Calculated properties

Crystal & System & Theory & Remark & Result \\
\hline
amorphous indium gallium oxide with an atomic In:Ga ratio of 3:1 & In atom (bonded to 6 O at 2.07 to 2.36 Å), sample 8, generated by quenching, no defect introduced & LAK on r2SCAN geometries & such values missed their lab check, which had only other elements; a learned potential made the glass & ¹¹⁵In nuclear quadrupole coupling constant (C_Q) 246 MHz \\
rutile titanium(IV) oxide & substitutional Pt impurity at the Ti site, charge +2, spin 1, about C1 symmetry, nucleus: Ti with 6 O at 1.81 to 2.14 Å, 2.14 Å from the atom with the most spin, mean of 2 alike & r2SCAN on HSE06 geometries & hardly checked against measurements for such a metal; in a test radical the isotropic part was over 25% off the all-electron value & isotropic hyperfine parameter a for ⁴⁷Ti 1.64 MHz; dipolar hyperfine constant T for ⁴⁷Ti (A∥ = a$_{iso}$ + 2T) -0.10 MHz \\